DFT results

* Cs₂Ge₂O₃ (space group R3̄m): GAM elastic stiffness coefficient c13 5.97 GPa, elastic stiffness coefficient c33 23.17 GPa, elastic stiffness coefficient c44 8.66 GPa, isotropic Poisson ratio (VRH) 0.209, polycrystalline longitudinal elastic wave velocity vl 3.314 km s⁻¹, transverse elastic wave velocity in the polycrystal 2.010 km s⁻¹